Within PBEsol, intermetallic Sr2CuSn3 (Cm, No. 8) is found to have a D(E) averaged from about 0.2 eV below to about 0.2 eV above EF of 0.475 states/eV per atom, a G_VRH of 19.78 GPa, a Young's modulus (Voigt–Reuss–Hill average) of 51.69 GPa, a polarization-averaged intraband plasma energy of 2.954 eV, a ρ × λ (directional average) of 25.43 10⁻¹⁶ Ω m² and a νH of 0.307.